Computed values

compound, space group, system, functional, remark, isotropic ⁷³Ge hyperfine coupling a [MHz], axial ⁷³Ge hyperfine coupling b (A∥ = a + 2b) [MHz]
rutile germanium oxide, -, "Cd on the Ge site (Cd_Ge), charge 0, spin 1, about D2h symmetry, nucleus: Ge with 6 O at 1.84 to 1.93 Å, 2.94 Å from the atom with the most spin, mean of 2 alike", r²SCAN on HSE06 geometries, the isotropic part lacks core polarization, 6.41, -0.02
cubic Y2O3, Ia-3, "Ge on Y's site next to Ge on Y's site, charge +1, spin 1/2, on the Y site with 6 O at a mean 2.28 Å and the Y site with 6 O at a mean 2.28 Å, about C1 symmetry, nucleus: Ge with 4 O at 1.77 to 1.81 Å, part of the defect, 3.89 Å from the atom with the most spin", DD-PBE0 on HSE06 geometries, this charge is never the stable one; the isotropic part lacks core polarization, -0.85, -0.07
germanium, -, "Ag at a substitutional site (Ag_Ge), at the measured lattice, charge -2, spin 1/2, about Cs symmetry, nucleus: Ge with 4 Ge at 2.44 to 2.45 Å, 3.99 Å from the atom with the most spin, mean of 3 alike", PBEsol on HSE06 geometries, probably depends on the cell's size; sensitive to the k-mesh; the isotropic part lacks core polarization, -5.78, -1.12
monoclinic zirconium oxide, P2_1/c, "Ge-Si pair (Ge_Zr–Si_Zr), charge -1, spin 1/2, about C1 symmetry, nucleus: Ge with 3 O at 1.82 to 1.87 Å, part of the defect and with the most spin", PBEsol on HSE06 geometries, this charge is never the stable one; the isotropic part lacks core polarization, -893, -12.7
bixbyite indium sesquioxide, -, "Ge-Zn pair (Ge_In–Zn_In), charge +1, spin 1/2, on the In site with 6 O at a mean 2.18 Å and the In site with 6 O at a mean 2.19 Å, about C1 symmetry, nucleus: Ge with 6 O at 1.89 to 1.98 Å, part of the defect, 5.23 Å from the atom with the most spin", PBEsol on HSE06 geometries, "a lower, rearranged state exists; the isotropic part lacks core polarization", 0.75, -0.02
zinc-blende SiGe, F-43m, "Pd on Si's site, an ordered alloy, charge -1, spin 1/2, about C1 symmetry, nucleus: Ge with 3 Si at 2.36 to 2.40 Å and 1 Pd at 2.39 Å, 2.39 Å from the atom with the most spin", DD-PBE0 on HSE06 geometries, "not the lowest state that a search found; the ground state is unsure; sensitive to the k-mesh; rough, as it's sensitive to the k-mesh; the isotropic part lacks core polarization", -23.3, -4.29
quartz (silicon dioxide), P3_221, "Ge-S pair (Ge_Si–S_O), charge -1, spin 1/2, about C1 symmetry, nucleus: Ge with 3 O at 1.81 to 1.84 Å and 1 S at 2.39 Å, part of the defect and with the most spin", HSE06, "a lower, rearranged state exists; the isotropic part lacks core polarization", -720, -11.5
wurtzite AlN, P63mc, "Ge on Al's site next to Mg on Al's site, charge +1, spin 1/2, about Cs symmetry, nucleus: Ge with 4 N at 1.85 to 1.88 Å, part of the defect, 4.95 Å from the atom with the most spin", HSE06, the isotropic part lacks core polarization, 0.38, -0.12
α-aluminium oxide, -, "Ge-Si pair (Ge_Al–Si_Al), charge -1, spin 1/2, about C3 symmetry, nucleus: Ge with 3 O at 2.04 Å, part of the defect and with the most spin", r²SCAN on HSE06 geometries, this charge is never the stable one; the isotropic part lacks core polarization, 49.3, -45.3
diamond cubic Si, Fd-3m, "Ge on Si's site next to Se on Si's site, charge +1, spin 1/2, about C3v symmetry, nucleus: Ge with 3 Si at 2.37 to 2.38 Å and 1 Se at 2.66 Å, part of the defect and with the most spin", HSE06, probably depends on the cell's size; the isotropic part lacks core polarization, -9.90, -7.18
4H-carborundum, -, "B-Ge pair (B_C–Ge_Si), 4H polytype, charge +1, spin 1, on the hexagonal site of Si and the quasi-cubic site of C, about C1 symmetry, nucleus: Ge with 3 C at 1.94 to 1.96 Å and 1 B at 2.04 Å, part of the defect, 2.04 Å from the atom with the most spin", HSE06, the ground state is unsure; the isotropic part lacks core polarization, 6.31, -4.64
hexagonal lanthanum(III) oxide, P-3m1, "F-Ge pair (F_O–Ge_La), charge -1, spin 1/2, on the O site with 4 La at a mean 2.39 Å, about C1 symmetry, nucleus: Ge with 2 O at 1.93 to 1.99 Å and 1 La at 3.24 Å, part of the defect and with the most spin", r²SCAN on HSE06 geometries, this charge is never the stable one; the isotropic part lacks core polarization, 35.7, -26.6